Calculated properties

crystal	space group	method	birefringence in HSE06	refractive index in HSE06
rhombohedral BiAlO<sub>3</sub>	-	HSE06, on the structure from r2SCAN, of the electrons alone, at long wavelengths	0.048	2.280
BiGaO<sub>3</sub>	R3c, No. 161	HSE06, on the structure from r2SCAN, of the electrons alone, at long wavelengths	0.054	2.290
KPt<sub>5</sub>(CN)<sub>11</sub>	C2, No. 5	HSE06, on the structure from r2SCAN, of the electrons alone, at long wavelengths	0.480	1.764
cadmium dithiocyanate	C2/m, No. 12	HSE06, on the structure from r2SCAN, of the electrons alone, at long wavelengths	0.418	1.798